HSE06 predicts that tetragonal CaMgYZn (space group P4mm) (remark: doubtful: it includes the strain energy of another functional's geometry) has a ΔH_f of -0.19 eV atom⁻¹.
vdW-DF2 predicts that monoclinic Ca2LaBiO6 (space group C2/m) has a directional harmonic mean hole mass ⟨1/m_h*⟩⁻¹ of 2.043 m₀.
HSEsol gives TiZr4 (space group I4/m) a theoretical band gap of 0.00 eV.
HSE06+D3(BJ) predicts that triclinic Si3GeTe4I4 (space group P1) (-2.25% equibiaxial strain in (010), other strain components zero) has a theoretical minimum direct energy gap of 1.316 eV, an E(ε) − E(0) of 5.045 meV per atom and a mean biaxial stress (tension positive) of -1.189 GPa.
PBEsol predicts that half-Heusler MgCuSb (space group F-43m) has an EPC constant λ of 0.135 and an electron mean free path at 300 K of 22.89 nm.
LDA gives cubic Pd3Ga (space group Pm-3m) a cell volume per atom of 14.0 Å^3/atom.
PBEsol gives Sc2GeSe (space group R-3m) a cell volume per atom of 20.1 Å^3/atom.
r2SCAN gives AuAlS2 (space group R-3m) an electron effective mass m* of 0.32 m₀.
PET-OMAD-S (machine-learned potential) predicts that monoclinic In3GaN2SbP (space group Cm) has a B_0 of 80 GPa.
MACE-MPA-0 (machine-learned potential) gives cubic manganese disulfide (space group Pa-3) a lowest q = 0 optical phonon frequency ν_opt (minus sign if imaginary) of 162.8 cm⁻¹.
PBEsol gives orthorhombic In5PSb4 (space group Imm2) (remark: without LO-TO splitting) an ω_max(Γ) of 296 cm⁻¹.
HSEsol gives tetragonal Co2PtNiAl2 (space group P4mm) (remark: doubtful: the cell isn't fully relaxed) a cell volume per atom of 12.0 Å^3/atom.
HSE06 gives rhombohedral Ta3Mn2 (space group R-3m) (remark: without LO-TO splitting) an ω_max(Γ) of 290 cm⁻¹.
r2SCAN predicts that tetragonal CdIn2GeN4 (space group I-42m) has a cell volume per atom of 14.3 Å^3/atom.
LDA predicts that rhombohedral mercuric oxide (space group R3m) has a near-Fermi-level density of states (DOS, window half-width ≈ 0.2 eV) of 0.089 states/eV per atom.
r2SCAN predicts that trigonal Ga3AlAs2Sb2 (space group P3m1) ((11-20) plane strained biaxially by -2%) (remark: without LO-TO splitting) has an ω_max(Γ) of 368 cm⁻¹.